Relaxed structures from a DFT study of these cases:
- a 2-atom Fe cluster on bare RuO2(110)
- a single Fe adatom on bare RuO2(110)
- a 3-atom Fe cluster on bare RuO2(110)
- a 4-atom Fe cluster on bare RuO2(110)
- a 5-atom Fe cluster on bare RuO2(110)
- a 6-atom Fe cluster on bare RuO2(110)

They can include metastable forms and reference structures, such as a clean host or a free molecule. Learned potentials proposed many of the starting structures, and made any amorphous part.

A slab (Fe2O72Ru36, net moment 11.8 μB), relaxed in PBEsol with the first 36 atoms held:
110
Lattice="11.253 0 0 -4.1649 10.4539 0 0 0 27.3" pbc="T T F"
O 0 0 2
O 8.684 1.742 2
O 6.114 3.484 2
O 3.544 5.227 2
O 0.975 6.969 2
O -1.595 8.711 2
O 2.367 0.725 3.229
Ru 4.342 0.871 3.229
Ru 9.968 0.871 3.229
O 6.316 1.017 3.229
O -0.202 2.467 3.229
Ru 1.772 2.613 3.229
Ru 7.399 2.613 3.229
O 3.747 2.759 3.229
O 8.481 4.21 3.229
Ru -0.797 4.356 3.229
Ru 4.829 4.356 3.229
O 1.177 4.502 3.229
O 5.912 5.952 3.229
Ru 2.259 6.098 3.229
Ru 7.886 6.098 3.229
O -1.393 6.244 3.229
O 3.342 7.694 3.229
Ru -0.31 7.84 3.229
Ru 5.316 7.84 3.229
O 7.291 7.986 3.229
O 0.772 9.437 3.229
Ru -2.88 9.582 3.229
Ru 2.747 9.582 3.229
O 4.721 9.728 3.229
O 0 0 4.457
O 8.684 1.742 4.457
O 6.114 3.484 4.457
O 3.544 5.227 4.457
O 0.975 6.969 4.457
O -1.595 8.711 4.457
O 4.332 0.878 5.104
O 1.769 2.616 5.109
O -0.799 4.357 5.111
O 7.889 6.096 5.11
O 5.322 7.837 5.11
O 2.749 9.581 5.105
Ru 5.627 0 6.303
Ru 3.051 1.746 6.31
Ru 0.486 3.486 6.323
Ru -2.083 5.227 6.319
Ru 6.605 6.966 6.321
Ru 4.03 8.712 6.311
Ru 0.003 0.002 6.394
O 1.972 0.133 6.372
O 6.715 1.603 6.367
Ru 8.68 1.743 6.393
O -0.603 1.882 6.374
O 4.15 3.345 6.372
Ru 6.118 3.482 6.408
O 8.083 3.623 6.37
O 1.573 5.091 6.374
Ru 3.544 5.223 6.394
O 5.513 5.361 6.382
O -0.994 6.831 6.37
Ru 0.973 6.972 6.393
O 2.943 7.106 6.372
O 7.693 8.575 6.382
Ru -1.591 8.709 6.408
O 0.376 8.85 6.367
O 5.12 10.317 6.372
O 4.339 0.873 7.514
O 1.764 2.618 7.544
O -0.796 4.354 7.543
O 7.893 6.093 7.549
O 5.324 7.835 7.523
O 2.732 9.592 7.512
O 0.047 0.005 8.318
O 8.668 1.759 8.312
O 6.129 3.483 8.344
O 3.557 5.181 8.318
O 0.953 6.977 8.312
O -1.588 8.697 8.344
Ru 4.321 0.885 9.376
Ru 1.769 2.616 9.42
Ru -0.803 4.359 9.41
Ru 7.925 6.071 9.426
O 3.373 7.674 9.395
Ru 5.363 7.809 9.414
O 4.752 9.707 9.395
Ru 10.004 0.909 9.54
Ru 2.237 6.051 9.54
Ru 2.712 9.606 9.467
O 2.369 0.755 9.568
O 6.266 1.008 9.557
O -0.19 2.499 9.564
Ru 7.401 2.581 9.625
O 3.72 2.747 9.567
O 8.511 4.194 9.605
Ru 4.838 4.367 9.617
O 1.152 4.478 9.563
O 5.964 5.967 9.575
O -1.367 6.222 9.605
Ru -0.279 7.85 9.625
O 7.296 7.932 9.575
O 0.762 9.486 9.557
Ru -2.887 9.57 9.617
O 6.116 3.484 10.666
O 3.583 5.307 10.71
O -1.594 8.709 10.666
O 7.028 10.387 10.71
O 8.571 1.532 10.89
O 1.128 7.151 10.89
Fe 2.813 7.926 11.235
Fe 4.312 10.134 11.235

A slab (Fe2O72Ru36, net moment 0.1 μB), relaxed in PBEsol with the first 36 atoms held:
110
Lattice="11.253 0 0 -4.1649 10.4539 0 0 0 27.3" pbc="T T F"
O 0 0 2
O 8.684 1.742 2
O 6.114 3.484 2
O 3.544 5.227 2
O 0.975 6.969 2
O -1.595 8.711 2
O 2.367 0.725 3.229
Ru 4.342 0.871 3.229
Ru 9.968 0.871 3.229
O 6.316 1.017 3.229
O -0.202 2.467 3.229
Ru 1.772 2.613 3.229
Ru 7.399 2.613 3.229
O 3.747 2.759 3.229
O 8.481 4.21 3.229
Ru -0.797 4.356 3.229
Ru 4.829 4.356 3.229
O 1.177 4.502 3.229
O 5.912 5.952 3.229
Ru 2.259 6.098 3.229
Ru 7.886 6.098 3.229
O -1.393 6.244 3.229
O 3.342 7.694 3.229
Ru -0.31 7.84 3.229
Ru 5.316 7.84 3.229
O 7.291 7.986 3.229
O 0.772 9.437 3.229
Ru -2.88 9.582 3.229
Ru 2.747 9.582 3.229
O 4.721 9.728 3.229
O 0 0 4.457
O 8.684 1.742 4.457
O 6.114 3.484 4.457
O 3.544 5.227 4.457
O 0.975 6.969 4.457
O -1.595 8.711 4.457
O 4.343 0.87 5.108
O 1.771 2.614 5.108
O -0.798 4.356 5.108
O 7.887 6.097 5.109
O 5.316 7.841 5.108
O 2.747 9.582 5.108
Ru 5.629 0.001 6.315
Ru 3.057 1.742 6.313
Ru 0.488 3.487 6.315
Ru -2.082 5.224 6.315
Ru 6.601 6.969 6.313
Ru 4.03 8.71 6.315
Ru -0.001 0.001 6.391
O 1.969 0.137 6.373
O 6.718 1.606 6.378
Ru 8.685 1.741 6.405
O -0.602 1.879 6.373
O 4.145 3.347 6.369
Ru 6.113 3.485 6.399
O 8.082 3.619 6.379
O 1.576 5.092 6.378
Ru 3.546 5.226 6.399
O 5.513 5.364 6.37
O -0.993 6.832 6.371
Ru 0.973 6.97 6.404
O 2.941 7.105 6.379
O 7.689 8.574 6.373
Ru -1.593 8.71 6.391
O 0.374 8.848 6.372
O 5.119 10.317 6.372
O 4.343 0.871 7.527
O 1.772 2.614 7.527
O -0.797 4.356 7.532
O 7.887 6.098 7.528
O 5.316 7.841 7.528
O 2.747 9.583 7.532
O 11.226 0.017 8.316
O 8.679 1.744 8.347
O 6.112 3.485 8.32
O 3.546 5.225 8.32
O 0.978 6.965 8.347
O -1.569 8.692 8.316
Ru 4.34 0.87 9.393
Ru 1.772 2.611 9.393
Ru -0.798 4.355 9.399
Ru 7.885 6.098 9.394
Ru 5.317 7.84 9.394
Ru 2.746 9.582 9.399
O 2.38 0.744 9.506
O 7.277 7.965 9.512
Ru -2.881 9.581 9.521
Ru 9.955 0.88 9.606
O 6.295 0.992 9.556
O -0.188 2.488 9.552
Ru 7.384 2.622 9.617
O 3.727 2.73 9.559
O 8.496 4.238 9.555
Ru 4.829 4.355 9.632
O 1.161 4.472 9.556
O 5.93 5.979 9.558
Ru 2.273 6.088 9.617
O -1.408 6.222 9.554
O 3.363 7.719 9.555
Ru -0.297 7.831 9.607
O 0.786 9.457 9.551
O 4.707 9.706 9.554
O 8.673 1.75 10.676
O 6.105 3.49 10.725
O 3.553 5.221 10.725
O 0.986 6.962 10.676
O -1.617 8.728 10.858
O -4.141 10.439 10.858
Fe -2.869 9.598 11.83
Fe -2.777 9.735 13.902

A slab (Fe2O72Ru36, net moment 12.8 μB), relaxed in PBEsol with the first 36 atoms held:
110
Lattice="11.253 0 0 -4.1649 10.4539 0 0 0 27.3" pbc="T T F"
O 0 0 2
O 8.684 1.742 2
O 6.114 3.484 2
O 3.544 5.227 2
O 0.975 6.969 2
O -1.595 8.711 2
O 2.367 0.725 3.229
Ru 4.342 0.871 3.229
Ru 9.968 0.871 3.229
O 6.316 1.017 3.229
O -0.202 2.467 3.229
Ru 1.772 2.613 3.229
Ru 7.399 2.613 3.229
O 3.747 2.759 3.229
O 8.481 4.21 3.229
Ru -0.797 4.356 3.229
Ru 4.829 4.356 3.229
O 1.177 4.502 3.229
O 5.912 5.952 3.229
Ru 2.259 6.098 3.229
Ru 7.886 6.098 3.229
O -1.393 6.244 3.229
O 3.342 7.694 3.229
Ru -0.31 7.84 3.229
Ru 5.316 7.84 3.229
O 7.291 7.986 3.229
O 0.772 9.437 3.229
Ru -2.88 9.582 3.229
Ru 2.747 9.582 3.229
O 4.721 9.728 3.229
O 0 0 4.457
O 8.684 1.742 4.457
O 6.114 3.484 4.457
O 3.544 5.227 4.457
O 0.975 6.969 4.457
O -1.595 8.711 4.457
O 4.356 0.892 5.112
O 1.785 2.631 5.111
O -0.782 4.376 5.115
O 7.895 6.112 5.112
O 5.329 7.862 5.116
O 2.758 9.601 5.111
Ru 5.639 0.018 6.323
O 1.979 0.159 6.337
Ru 3.069 1.76 6.323
Ru 0.496 3.499 6.322
Ru -2.081 5.241 6.327
Ru 6.614 6.976 6.327
Ru -1.581 8.731 6.347
Ru 4.042 8.725 6.322
O 0.39 8.866 6.338
Ru 0.015 0.016 6.395
O 6.732 1.621 6.403
Ru 8.7 1.756 6.408
O -0.589 1.896 6.353
O 4.154 3.369 6.403
Ru 6.125 3.5 6.404
O 8.094 3.63 6.366
O 1.584 5.104 6.394
Ru 3.551 5.247 6.408
O 5.516 5.378 6.366
O -0.99 6.85 6.383
Ru 0.984 6.988 6.396
O 2.955 7.124 6.353
O 7.705 8.585 6.383
O 5.13 10.329 6.394
O 4.345 0.876 7.547
O 1.774 2.611 7.543
O -0.802 4.351 7.538
O 5.314 7.834 7.538
O 2.744 9.583 7.543
O 7.857 6.056 7.552
O -1.505 8.843 8.247
O 0.007 0.085 8.31
O 6.15 3.537 8.329
O 1.051 7.007 8.31
O 8.734 1.798 8.352
O 3.578 5.294 8.352
O -1.363 6.277 9.336
O 7.311 8.026 9.335
Ru 4.391 0.944 9.418
Ru 1.807 2.647 9.414
Ru -0.767 4.36 9.434
Ru 5.309 7.87 9.434
Ru 2.766 9.627 9.414
O 6.34 1.042 9.536
O 3.761 2.791 9.536
O 1.184 4.495 9.518
Ru 7.904 6.124 9.45
Ru -0.3 7.976 9.47
Ru -2.757 9.643 9.47
O 4.712 9.732 9.518
O 2.437 0.785 9.624
Ru 9.99 0.867 9.608
O -0.15 2.499 9.639
Ru 7.427 2.665 9.636
O 8.535 4.274 9.623
Ru 4.867 4.401 9.636
O 5.951 6.025 9.623
Ru 2.248 6.116 9.608
O 3.353 7.754 9.639
O 0.802 9.524 9.624
O 8.693 1.732 10.673
O 6.122 3.497 10.749
O 3.532 5.232 10.673
O 0.736 6.825 10.853
O 7.043 10.179 10.853
Fe -1.049 6.577 11.268
Fe 7.471 8.428 11.267
O 8.335 6.761 11.434

A slab (Fe2O72Ru36, net moment 0.5 μB), relaxed in r2SCAN+rVV10 with the first 36 atoms held:
110
Lattice="11.253 0 0 -4.1649 10.4539 0 0 0 27.3" pbc="T T F"
O 0 0 2
O 8.684 1.742 2
O 6.114 3.484 2
O 3.544 5.227 2
O 0.975 6.969 2
O -1.595 8.711 2
O 2.367 0.725 3.229
Ru 4.342 0.871 3.229
Ru 9.968 0.871 3.229
O 6.316 1.017 3.229
O -0.202 2.467 3.229
Ru 1.772 2.613 3.229
Ru 7.399 2.613 3.229
O 3.747 2.759 3.229
O 8.481 4.21 3.229
Ru -0.797 4.356 3.229
Ru 4.829 4.356 3.229
O 1.177 4.502 3.229
O 5.912 5.952 3.229
Ru 2.259 6.098 3.229
Ru 7.886 6.098 3.229
O -1.393 6.244 3.229
O 3.342 7.694 3.229
Ru -0.31 7.84 3.229
Ru 5.316 7.84 3.229
O 7.291 7.986 3.229
O 0.772 9.437 3.229
Ru -2.88 9.582 3.229
Ru 2.747 9.582 3.229
O 4.721 9.728 3.229
O 0 0 4.457
O 8.684 1.742 4.457
O 6.114 3.484 4.457
O 3.544 5.227 4.457
O 0.975 6.969 4.457
O -1.595 8.711 4.457
O 4.337 0.875 5.103
O 1.773 2.613 5.105
O -0.797 4.356 5.105
O 7.891 6.095 5.103
O 5.321 7.837 5.102
O 2.742 9.585 5.102
Ru 5.624 0.002 6.331
Ru 3.057 1.743 6.335
Ru 0.488 3.485 6.335
Ru -2.081 5.226 6.335
Ru 6.604 6.967 6.331
Ru 4.032 8.711 6.319
O 1.982 0.143 6.381
O 6.707 1.598 6.386
Ru 8.681 1.746 6.405
O -0.594 1.889 6.38
O 4.144 3.333 6.381
Ru 6.114 3.485 6.432
O 8.084 3.636 6.381
O 1.569 5.08 6.381
Ru 3.548 5.223 6.405
O 5.521 5.371 6.385
O -1.007 6.825 6.381
Ru 0.97 6.971 6.405
O 2.947 7.112 6.37
O 7.686 8.564 6.385
Ru -1.595 8.711 6.433
O 0.377 8.859 6.385
O 5.116 10.311 6.37
Ru -4.159 10.452 6.404
O 5.327 7.833 7.54
O 2.736 9.589 7.54
O 4.334 0.876 7.585
O 1.769 2.616 7.586
O -0.794 4.353 7.586
O 7.894 6.093 7.585
O 0.053 0.011 8.319
O 8.675 1.795 8.319
O 3.554 5.174 8.319
O 0.922 6.958 8.32
O 6.114 3.485 8.398
O -1.594 8.712 8.398
O 3.334 7.682 9.292
O 4.73 9.741 9.292
Ru 4.31 0.893 9.446
Ru 1.78 2.608 9.441
Ru -0.804 4.361 9.441
Ru 7.918 6.076 9.445
Ru 5.344 7.822 9.449
Ru 2.72 9.601 9.449
Ru 10.001 0.919 9.514
Ru 2.228 6.05 9.514
O 6.277 1.002 9.618
O 5.952 5.967 9.618
O 7.292 7.944 9.617
O 0.772 9.479 9.618
O 2.337 0.743 9.687
O -0.189 2.487 9.65
Ru 7.389 2.573 9.678
O 3.719 2.782 9.687
O 8.51 4.188 9.687
Ru 4.84 4.397 9.678
O 1.164 4.483 9.651
O -1.361 6.226 9.687
Ru -0.276 7.865 9.678
Ru -2.913 9.558 9.678
O 6.114 3.485 10.773
O -1.595 8.712 10.773
O 8.607 1.434 10.859
O 3.622 5.535 10.859
O 1.233 7.155 10.859
O 6.831 10.268 10.859
Fe 3.215 7.507 11.245
Fe 4.848 9.916 11.245

A slab (Fe2O72Ru36, net moment 11.7 μB), relaxed in RPBE with the first 36 atoms held:
110
Lattice="11.253 0 0 -4.1649 10.4539 0 0 0 27.3" pbc="T T F"
O 0 0 2
O 8.684 1.742 2
O 6.114 3.484 2
O 3.544 5.227 2
O 0.975 6.969 2
O -1.595 8.711 2
O 2.367 0.725 3.229
Ru 4.342 0.871 3.229
Ru 9.968 0.871 3.229
O 6.316 1.017 3.229
O -0.202 2.467 3.229
Ru 1.772 2.613 3.229
Ru 7.399 2.613 3.229
O 3.747 2.759 3.229
O 8.481 4.21 3.229
Ru -0.797 4.356 3.229
Ru 4.829 4.356 3.229
O 1.177 4.502 3.229
O 5.912 5.952 3.229
Ru 2.259 6.098 3.229
Ru 7.886 6.098 3.229
O -1.393 6.244 3.229
O 3.342 7.694 3.229
Ru -0.31 7.84 3.229
Ru 5.316 7.84 3.229
O 7.291 7.986 3.229
O 0.772 9.437 3.229
Ru -2.88 9.582 3.229
Ru 2.747 9.582 3.229
O 4.721 9.728 3.229
O 0 0 4.457
O 8.684 1.742 4.457
O 6.114 3.484 4.457
O 3.544 5.227 4.457
O 0.975 6.969 4.457
O -1.595 8.711 4.457
O 4.33 0.879 5.146
O 7.897 6.09 5.146
O 5.322 7.837 5.143
O 2.742 9.586 5.143
O 1.772 2.614 5.152
O -0.797 4.355 5.152
Ru 5.62 0.004 6.393
O 1.975 0.138 6.442
O 6.71 1.603 6.447
Ru 3.054 1.744 6.398
O -0.598 1.883 6.445
O 4.147 3.341 6.443
Ru 0.487 3.485 6.412
O 8.081 3.628 6.443
O 1.573 5.086 6.445
Ru -2.079 5.224 6.398
O 5.518 5.366 6.447
O -1 6.831 6.443
Ru 6.607 6.965 6.393
O 2.944 7.108 6.434
O 7.69 8.569 6.447
Ru 4.032 8.711 6.379
O 0.373 8.854 6.447
O 5.119 10.315 6.433
Ru 8.68 1.746 6.46
Ru 6.114 3.484 6.493
Ru 3.548 5.223 6.46
Ru 0.97 6.971 6.46
Ru -1.595 8.711 6.494
Ru -4.16 10.451 6.46
O 5.329 7.832 7.623
O 2.734 9.591 7.623
O 4.334 0.876 7.669
O 1.766 2.618 7.685
O -0.791 4.351 7.685
O 7.894 6.092 7.67
O 0.045 0.001 8.42
O 8.668 1.784 8.421
O 3.56 5.185 8.42
O 0.93 6.968 8.421
O 6.114 3.485 8.495
O -1.595 8.711 8.495
O 3.335 7.684 9.447
O 4.728 9.738 9.446
Ru 4.295 0.903 9.577
Ru 1.782 2.607 9.586
Ru -0.807 4.362 9.586
Ru 7.933 6.066 9.577
Ru 5.342 7.823 9.577
Ru 2.721 9.6 9.577
Ru 9.999 0.915 9.663
O 6.262 0.989 9.738
O 5.966 5.98 9.739
Ru 2.229 6.053 9.663
O 7.285 7.926 9.738
O 0.779 9.497 9.739
O 2.329 0.738 9.824
O -0.183 2.495 9.768
Ru 7.386 2.562 9.81
O 3.72 2.791 9.824
O 8.508 4.178 9.824
Ru 4.841 4.407 9.81
O 1.158 4.474 9.768
O -1.354 6.231 9.824
Ru -0.267 7.87 9.81
Ru -2.923 9.553 9.81
O 6.114 3.484 10.888
O -1.595 8.711 10.888
O 8.602 1.449 11.036
O 3.626 5.519 11.036
O 1.216 7.153 11.036
O 6.847 10.27 11.036
Fe 3.228 7.528 11.433
Fe 4.833 9.897 11.432

A slab (Fe2O72Ru36, net moment 1 μB), relaxed in r2SCAN+rVV10 with the first 36 atoms held:
110
Lattice="11.253 0 0 -4.1649 10.4539 0 0 0 27.3" pbc="T T F"
O 0 0 2
O 8.684 1.742 2
O 6.114 3.484 2
O 3.544 5.227 2
O 0.975 6.969 2
O -1.595 8.711 2
O 2.367 0.725 3.229
Ru 4.342 0.871 3.229
Ru 9.968 0.871 3.229
O 6.316 1.017 3.229
O -0.202 2.467 3.229
Ru 1.772 2.613 3.229
Ru 7.399 2.613 3.229
O 3.747 2.759 3.229
O 8.481 4.21 3.229
Ru -0.797 4.356 3.229
Ru 4.829 4.356 3.229
O 1.177 4.502 3.229
O 5.912 5.952 3.229
Ru 2.259 6.098 3.229
Ru 7.886 6.098 3.229
O -1.393 6.244 3.229
O 3.342 7.694 3.229
Ru -0.31 7.84 3.229
Ru 5.316 7.84 3.229
O 7.291 7.986 3.229
O 0.772 9.437 3.229
Ru -2.88 9.582 3.229
Ru 2.747 9.582 3.229
O 4.721 9.728 3.229
O 0 0 4.457
O 8.684 1.742 4.457
O 6.114 3.484 4.457
O 3.544 5.227 4.457
O 0.975 6.969 4.457
O -1.595 8.711 4.457
O 4.342 0.869 5.101
O 1.77 2.613 5.101
O -0.797 4.356 5.102
O 7.888 6.099 5.101
O 5.316 7.843 5.101
O 2.747 9.582 5.102
Ru 5.627 -0.001 6.328
Ru 3.056 1.741 6.325
Ru 0.486 3.485 6.328
Ru -2.081 5.226 6.328
Ru 6.602 6.971 6.325
Ru 4.031 8.712 6.328
Ru 11.251 0.002 6.409
O 1.974 0.145 6.378
O 6.709 1.597 6.391
Ru 8.684 1.742 6.425
O -0.597 1.89 6.382
O 4.139 3.337 6.374
Ru 6.112 3.486 6.418
O 8.087 3.631 6.391
O 1.571 5.081 6.391
Ru 3.546 5.226 6.418
O 5.52 5.374 6.373
O -0.997 6.822 6.382
Ru 0.975 6.969 6.425
O 2.95 7.114 6.391
O 7.684 8.566 6.378
Ru -1.592 8.71 6.409
O 0.382 8.855 6.382
O 5.112 10.31 6.383
O 4.341 0.87 7.563
O 1.772 2.612 7.563
O -0.797 4.356 7.569
O 7.887 6.1 7.563
O 5.318 7.842 7.563
O 2.747 9.583 7.569
O 11.237 0.01 8.329
O 6.101 3.492 8.345
O 3.557 5.217 8.345
O -1.579 8.7 8.329
O 8.674 1.747 8.373
O 0.983 6.963 8.373
Ru 4.345 0.869 9.416
Ru 1.769 2.615 9.416
Ru -0.797 4.356 9.424
Ru 7.889 6.096 9.415
Ru 5.314 7.842 9.416
Ru 2.747 9.583 9.424
Ru -2.88 9.581 9.516
O 2.371 0.731 9.577
Ru 9.947 0.886 9.637
O 6.295 1 9.624
O -0.197 2.476 9.61
O 3.729 2.734 9.63
O 8.489 4.236 9.624
O 1.169 4.475 9.624
O 5.929 5.977 9.63
O -1.397 6.235 9.61
O 3.363 7.712 9.624
Ru -0.288 7.825 9.637
O 7.287 7.98 9.577
O 0.779 9.444 9.61
O 4.715 9.721 9.61
Ru 7.377 2.628 9.682
Ru 4.829 4.356 9.681
Ru 2.281 6.083 9.682
O 8.643 1.769 10.774
O 6.094 3.497 10.82
O 3.564 5.213 10.82
O 1.015 6.941 10.774
O -1.633 8.738 10.913
O -4.126 10.428 10.913
Fe -2.87 9.597 12.002
Fe -2.768 9.747 14.295

A slab (Fe2O72Ru36, net moment 1.2 μB), relaxed in RPBE with the first 36 atoms held:
110
Lattice="11.253 0 0 -4.1649 10.4539 0 0 0 27.3" pbc="T T F"
O 0 0 2
O 8.684 1.742 2
O 6.114 3.484 2
O 3.544 5.227 2
O 0.975 6.969 2
O -1.595 8.711 2
O 2.367 0.725 3.229
Ru 4.342 0.871 3.229
Ru 9.968 0.871 3.229
O 6.316 1.017 3.229
O -0.202 2.467 3.229
Ru 1.772 2.613 3.229
Ru 7.399 2.613 3.229
O 3.747 2.759 3.229
O 8.481 4.21 3.229
Ru -0.797 4.356 3.229
Ru 4.829 4.356 3.229
O 1.177 4.502 3.229
O 5.912 5.952 3.229
Ru 2.259 6.098 3.229
Ru 7.886 6.098 3.229
O -1.393 6.244 3.229
O 3.342 7.694 3.229
Ru -0.31 7.84 3.229
Ru 5.316 7.84 3.229
O 7.291 7.986 3.229
O 0.772 9.437 3.229
Ru -2.88 9.582 3.229
Ru 2.747 9.582 3.229
O 4.721 9.728 3.229
O 0 0 4.457
O 8.684 1.742 4.457
O 6.114 3.484 4.457
O 3.544 5.227 4.457
O 0.975 6.969 4.457
O -1.595 8.711 4.457
O 4.343 0.87 5.145
O 1.771 2.614 5.145
O -0.797 4.356 5.145
O 7.887 6.097 5.146
O 5.315 7.841 5.146
O 2.747 9.582 5.145
Ru 5.628 0 6.391
O 1.971 0.141 6.439
O 6.715 1.603 6.448
Ru 3.057 1.742 6.388
O -0.599 1.882 6.443
O 4.143 3.343 6.438
Ru 0.487 3.486 6.391
O 8.084 3.622 6.448
O 1.574 5.089 6.448
Ru -2.082 5.225 6.391
O 5.516 5.368 6.438
O -0.996 6.829 6.442
Ru 6.601 6.969 6.388
O 2.943 7.108 6.449
O 7.687 8.57 6.439
Ru 4.03 8.711 6.391
O 0.375 8.851 6.443
O 5.118 10.313 6.442
Ru 0 0 6.466
Ru 8.685 1.741 6.479
Ru 6.113 3.485 6.475
Ru 3.545 5.226 6.475
Ru 0.973 6.97 6.479
Ru -1.595 8.711 6.466
O 4.341 0.871 7.65
O 1.772 2.613 7.651
O -0.797 4.356 7.654
O 7.886 6.099 7.651
O 5.317 7.84 7.651
O 2.747 9.582 7.654
O 11.244 0.005 8.439
O 6.107 3.488 8.443
O 3.55 5.222 8.443
O -1.587 8.705 8.439
O 8.681 1.743 8.468
O 0.976 6.967 8.468
Ru 4.341 0.87 9.545
Ru 1.772 2.612 9.545
Ru 7.886 6.098 9.546
Ru 5.317 7.84 9.546
Ru -0.798 4.355 9.551
Ru 2.747 9.582 9.551
O 2.379 0.743 9.698
O 6.296 0.996 9.729
O -0.189 2.483 9.722
O 3.728 2.732 9.745
O 8.493 4.236 9.728
O 1.165 4.475 9.729
O 5.929 5.978 9.744
O -1.406 6.228 9.724
O 3.362 7.715 9.728
O 7.278 7.968 9.702
O 0.782 9.454 9.722
Ru -2.881 9.581 9.718
O 4.712 9.71 9.724
Ru 9.952 0.882 9.773
Ru 7.379 2.626 9.79
Ru 4.829 4.355 9.824
Ru 2.279 6.084 9.79
Ru -0.293 7.829 9.773
O 8.67 1.752 10.881
O 0.989 6.96 10.881
O 6.101 3.493 10.954
O 3.557 5.218 10.954
O -1.611 8.724 11.088
O -4.147 10.443 11.089
Fe -2.873 9.592 12.104
Fe -2.816 9.677 14.262

A slab (Fe3O72Ru36, net moment 12.5 μB), relaxed in PBEsol with the first 36 atoms held:
111
Lattice="11.253 0 0 -4.1649 10.4539 0 0 0 27.3" pbc="T T F"
O 0 0 2
O 8.684 1.742 2
O 6.114 3.484 2
O 3.544 5.227 2
O 0.975 6.969 2
O -1.595 8.711 2
O 2.367 0.725 3.229
Ru 4.342 0.871 3.229
Ru 9.968 0.871 3.229
O 6.316 1.017 3.229
O -0.202 2.467 3.229
Ru 1.772 2.613 3.229
Ru 7.399 2.613 3.229
O 3.747 2.759 3.229
O 8.481 4.21 3.229
Ru -0.797 4.356 3.229
Ru 4.829 4.356 3.229
O 1.177 4.502 3.229
O 5.912 5.952 3.229
Ru 2.259 6.098 3.229
Ru 7.886 6.098 3.229
O -1.393 6.244 3.229
O 3.342 7.694 3.229
Ru -0.31 7.84 3.229
Ru 5.316 7.84 3.229
O 7.291 7.986 3.229
O 0.772 9.437 3.229
Ru -2.88 9.582 3.229
Ru 2.747 9.582 3.229
O 4.721 9.728 3.229
O 0 0 4.457
O 8.684 1.742 4.457
O 6.114 3.484 4.457
O 3.544 5.227 4.457
O 0.975 6.969 4.457
O -1.595 8.711 4.457
O 4.337 0.87 5.112
O 1.773 2.608 5.112
O -0.781 4.346 5.107
O 7.891 6.097 5.102
O 5.311 7.849 5.106
O 2.735 9.586 5.107
Ru 5.62 -0.001 6.319
Ru 3.057 1.741 6.327
Ru 0.494 3.479 6.321
Ru -2.076 5.225 6.303
Ru 6.605 6.971 6.3
Ru 4.025 8.715 6.311
Ru 11.251 0.001 6.399
O 1.967 0.137 6.379
O 6.712 1.602 6.374
Ru 8.677 1.744 6.409
O -0.607 1.88 6.386
O 4.15 3.342 6.371
Ru 6.118 3.484 6.388
O 8.086 3.623 6.365
O 1.578 5.088 6.372
Ru 3.547 5.221 6.395
O 5.515 5.365 6.366
O -0.993 6.831 6.37
Ru 0.977 6.967 6.399
O 2.946 7.101 6.376
O 7.689 8.574 6.368
Ru -1.595 8.709 6.393
O 0.374 8.846 6.372
O 5.117 10.318 6.383
O -0.786 4.364 7.534
O 7.901 6.081 7.496
O 5.301 7.841 7.504
O 2.734 9.583 7.537
O 4.331 0.867 7.552
O 1.78 2.607 7.555
O 11.239 0.027 8.332
O 6.118 3.475 8.31
O 3.504 5.192 8.324
O 0.992 6.964 8.334
O -1.555 8.711 8.32
O 8.656 1.754 8.36
O 7.262 7.996 9.293
Ru 4.337 0.874 9.421
Ru 1.771 2.597 9.429
Ru -0.782 4.312 9.404
O 5.875 5.961 9.421
Ru 7.883 6.082 9.441
Ru 5.245 7.856 9.421
Ru 2.71 9.617 9.411
O 8.53 4.216 9.543
Ru -2.855 9.608 9.534
O 4.651 9.721 9.541
O 2.377 0.735 9.611
Ru 9.926 0.853 9.61
O 6.277 1.039 9.612
O -0.183 2.449 9.574
O 3.731 2.721 9.593
Ru 7.381 2.668 9.636
Ru 4.806 4.302 9.569
O 1.168 4.453 9.589
Ru 2.269 6.087 9.614
O 3.328 7.741 9.595
Ru -0.269 7.852 9.594
O 0.768 9.467 9.575
O -1.387 6.199 9.684
O 8.662 1.755 10.674
O 3.589 5.256 10.695
O 0.986 6.954 10.691
O -1.668 8.587 10.847
O 6.949 10.215 10.825
O 6.252 3.793 10.92
Fe 6.894 8.348 11.173
Fe 6.461 5.678 11.271
Fe -2.425 6.997 11.425
